Computed values

trigonal BaCaCdCl6 (space group P-31c) by HSE -> calculated Eg 5.92 eV
tetragonal SrAgInSn2 (space group I-4m2) by r²SCAN -> interband ε2 at 3 eV 17, interband ε2 at 5 eV 4.6
orthorhombic NbW2Mo3 (space group Imma) by r²SCAN -> 4d-projected local density of states at the Fermi level per eV per niobium atom 0.36, 5d-projected local density of states at the Fermi level per eV per tungsten atom 0.33, 4d-projected local density of states at the Fermi level per eV per molybdenum atom 0.38
monoclinic ordered K1.5Li0.5PaSe3 (space group C2/m) by r2SCAN+rVV10 -> mean atoms-in-molecules (AIM) charge on K 0.80 e, mean atoms-in-molecules (AIM) charge on Li 0.92 e, mean atoms-in-molecules (AIM) charge on Pa 2.12 e, mean atoms-in-molecules (AIM) charge on Se -1.26 e
Rb2TlSb2 (space group C2/m) by r2SCAN+rVV10 -> average interband dielectric loss factor ε″ over the 800–2500 nm band 7.3
monoclinic Li3Y2AlS6 (space group C2/m) by r²SCAN -> closest Al–S contact distance 2.47 Å, closest Li–S contact distance 2.55 Å, closest Y–S contact distance 2.71 Å
tetragonal ordered Ta0.25Nb0.75Ru (space group P4/mmm), 99Ru Mössbauer parameters by r²SCAN -> average Mössbauer isomer shift (IS) referenced to ruthenium metal 0.03 mm/s
ScHfFeCu (space group P4mm) by r²SCAN -> n(Sc 3d) per atom summed over filled states 1.9, Sc 3d-band center vs. EF (occupied states) -1.74 eV, n(Hf 5d) per atom summed over filled states 3.2, Hf 5d-band center vs. EF (occupied states) -2.32 eV, n(Fe 3d) per atom summed over filled states 7.0, Fe 3d-band center vs. EF (occupied states) -1.55 eV